DFT results

At the r2SCAN level, AlB2-type yttrium diboride (space group P6/mmm) shows a minimum optical phonon frequency ω_min at the Γ point (imaginary modes negative) of 351.7 cm^-1.
According to HSE06, Hf2ZrC2 (space group R-3m) has a minimum optical phonon frequency ω_min at the Γ point (imaginary modes negative) of 81.48 cm^-1.
According to r2SCAN+rVV10, Mg5ZnTe6 (space group P-31m) (-1% uniaxial strain along [0001]) has a volume per atom of 25.4 Å3/atom.
According to HSE06, TiTaVC2 (space group C2) has a density of states N(E) averaged over approximately EF ± 0.4 eV of 0.320 states/eV per atom and an enthalpy of mixing ΔH_mix from the Immm end members TiTa2C2 and TiV2C2 of 47.93 meV atom⁻¹.
According to r2SCAN, Li2NaInCl6 (space group R3) has a theoretical lowest direct band-gap energy E_dir of 4.377 eV.
At the PBEsol level, Ta2Cu (space group P21/m) (remark: without LO-TO splitting) shows a highest-frequency Γ mode without LO–TO splitting of 216 cm^-1.
At the r2SCAN+D3(BJ) level, VZrS3Te (space group P3m1) shows a stiffness matrix element C13 of 7.68 GPa, a stiffness matrix element C33 of 37.19 GPa, a stiffness matrix element C44 of 4.70 GPa, a largest local spin magnetic moment μ_spin of 1.443 Bohr magnetons and a Poisson's ratio (Voigt–Reuss–Hill average) of 0.326.
At the PBEsol level, NiPtAg2O4 (space group P2/m) (+3% uniaxial strain along [010], other dimensions held) shows a minimum optical phonon frequency ω_min at the Γ point (imaginary modes negative) of 13.89 cm^-1.